Calculated properties

We ran hybrid DFT (HSE06) on Nb substituting for Hf (NbHf) in m-hafnium(IV) oxide (charge 0, spin 1/2, about C1 symmetry, nucleus: Nb with 7 O at 2.00 to 2.26 Å, part of the defect and with the most spin) (remark: transition-metal guests' couplings missed their lab check; much of the isotropic part may be the PAW potential's error; the PAW potential put a test molecule's isotropic part far off; the orbital term is left out, and may be large) and found that its smallest-magnitude principal value of the ⁹³Nb hyperfine tensor is -28.2 MHz, its intermediate-magnitude principal value of the ⁹³Nb hyperfine tensor is -332 MHz, its principal component of A(⁹³Nb) with the largest absolute value is -395 MHz and its core spin-polarization correction to the Fermi-contact hyperfine parameter a$_{iso}$ of ⁹³Nb is -49.8 MHz.